Computed values

| formula | space group | case | functional | remark | result |
|---|---|---|---|---|---|
| cinnabar (mercury sulfide) | P3<sub>2</sub>21 | -3% isotropic strain within the (0001) plane | revPBE+D3(BJ) | - | lowest zone-center optical phonon frequency (negative if imaginary) 35.61 cm^-1 |
| orthorhombic Sr<sub>2</sub>TaO<sub>2</sub>S<sub>2</sub> | Imm2 | - | MACE-MPA-0 (machine-learned potential) | - | lowest zone-center optical phonon frequency (negative if imaginary) -72.76 cm^-1 |
| WC-type tungsten mononitride | - | +1.5% isotropic strain within the (0001) plane | PBEsol | - | lowest zone-center optical phonon frequency (negative if imaginary) 458.8 cm^-1 |
| tetragonal PbZrO<sub>2</sub>Se | P4/mmm | at p = 7.5 GPa | PET-OMat-S (machine-learned potential) | - | lowest zone-center optical phonon frequency (negative if imaginary) -201.9 cm^-1 |
| orthorhombic TaNbAl<sub>6</sub> | Cmmm | -0.75% isotropic strain within the (010) plane | MACE-MPA-0 (machine-learned potential) | - | lowest zone-center optical phonon frequency (negative if imaginary) 133.2 cm^-1 |
| tetragonal Hf<sub>3</sub>ZrO<sub>8</sub> | P-42m | -1.2% isotropic strain within the (001) plane | PET-MAD-S 1.6+D3(BJ) (machine-learned potential) | - | lowest zone-center optical phonon frequency (negative if imaginary) 79.23 cm^-1 |
| Ge2Au2Te5 | P-3m1 | - | rVV10 | - | lowest zone-center optical phonon frequency (negative if imaginary) -44.71 cm^-1 |
| tetragonal Nb<sub>4</sub>IrCu<sub>3</sub> | P4/mmm | - | MACE-MPA-0 (machine-learned potential) | - | lowest zone-center optical phonon frequency (negative if imaginary) 75.02 cm^-1 |
| rhombohedral AlB<sub>3</sub>N<sub>4</sub> | R3m | - | PBE | - | lowest zone-center optical phonon frequency (negative if imaginary) 200.9 cm^-1; mean electronic dielectric constant ε<sub>∞</sub> 4.829 |
| GeSi5C6 | P3m1 | - | PBE | - | lowest zone-center optical phonon frequency (negative if imaginary) 116.2 cm^-1 |
| rhombohedral Al<sub>2</sub>AsSb | R3m | [1-100]–[0001] shear strain: +4.5% | PET-OMat-S+D3(BJ) (machine-learned potential) | - | lowest zone-center optical phonon frequency (negative if imaginary) 53.59 cm^-1 |
| tetragonal Bi<sub>2</sub>CrNiO<sub>6</sub> | P4mm | - | SevenNet-0 (machine-learned potential) | - | lowest zone-center optical phonon frequency (negative if imaginary) -142.7 cm^-1 |
| monoclinic La<sub>2</sub>AlLuO<sub>6</sub> | Pm | - | SevenNet-0 (machine-learned potential) | - | lowest zone-center optical phonon frequency (negative if imaginary) 64.13 cm^-1 |
| ZrMo3N4 | P-3m1 | - | PBEsol | - | lowest zone-center optical phonon frequency (negative if imaginary) 137.5 cm^-1 |
| hexagonal close-packed zinc | - | +2% axial strain in the [0001] direction | PET-OMat-S (machine-learned potential) | doubtful: it relaxed to a cell whose proportions differ from the given one's by over 8% | lowest zone-center optical phonon frequency (negative if imaginary) 60.34 cm^-1 |
| ZrSSe | - | free-standing 2D crystal, both in-plane lattice constants changed by +1% | SevenNet-l3i5+D3(BJ) (machine-learned potential) | - | lowest zone-center optical phonon frequency (negative if imaginary) 119.8 cm^-1 |